Computed values

Pb₂OF₂(100) slab [P4₂/nmc, No. 137], d_slab = 16.3 Å
functional: DFT-PBEsol
γ_surf: 0.31 J/m2

Cu₈Ge (copper germanide) [I4/mmm, No. 139], (100)-oriented surface, d_slab = 15.3 Å
functional: HSE12s
remark: doubtful: it includes the strain energy of another functional's geometry
γ_surf: 1.31 J/m2

Hf₂RuSi₂ (hafnium ruthenium silicide) [C2/m, No. 12], (010)-oriented surface, d_slab = 6.0 Å
functional: HISS
work function Φ: 4.30 eV

SrCaMg4As2P2 [Cmmm]
functional: WC
remark: doubtful: it includes the strain energy of another functional's geometry
mixing energy relative to SrMg₂AsP and CaMg₂AsP in the Cmmm structure: 1.396 meV/atom

Na₃InP₂ (sodium indium phosphide) [P2₁/c, No. 14]
functional: DFT-HSE06
remark: doubtful: it includes the strain energy of another functional's geometry
E_form: -0.45 eV per atom

LaCuPdSb₂ (lanthanum copper palladium antimonide) [Cmme, No. 67], Si replacing Sb (Si_{Sb}) (4-fold site), substitution level 1/12
functional: DFT-r2SCAN
ΔE_sub: 0.13 eV

RbAlPH [P63mc], (11-20) surface, 7.9 Å film
functional: HLE17
VBM depth below vacuum: 4.30 eV

CsAuF₆ (cesium gold fluoride) [R3̄m, No. 166], (112̄0)-oriented surface, d_slab = 4.0 Å
functional: DFT-HSE06
⟨dNN⟩: 2.045 Å
slab thickness between the outermost nuclei: 2.636 Å
separation of the closest pair of atoms: 1.896 Å

Nb-Rh compound Nb₈Rh [I4/mmm, No. 139], (110)-oriented surface, d_slab = 20.5 Å
functional: DFT (LDA)
DOS near EF (about ±0.2 eV): 0.927 states/eV per atom

MgPb4S5 [C2/m], Au substituting for Pb (site 1 of 2), 1 in 12
functional: DFT-r2SCAN
length of lattice vector a: 7.065 Å
length of lattice vector b: 4.043 Å
length of lattice vector c: 17.23 Å
average nearest-neighbor distance at the 6-coordinate dopant site: 2.905 Å
per-atom volume change ΔV/V0: -1.445 %

Sc-Zr compound ScZr₈ [P6/mmm, No. 191], (101̄0)-oriented surface, d_slab = 14.9 Å
functional: HSE12
work function Φ: 4.37 eV

VNi₁₄Ge (vanadium nickel germanide) [P4/mmm, No. 123], neutral Ni vacancy (Vac_{Ni}) (site 3 of 5), 32 atoms per supercell
functional: DFT-PBEsol
DOS near EF (about ±0.4 eV): 1.395 states/eV per atom
spin polarization around the Fermi energy: -31.53 %
total spin magnetic moment of the cell: 7.992 μ_B
largest single-site spin moment (m_max): 0.639 μ_B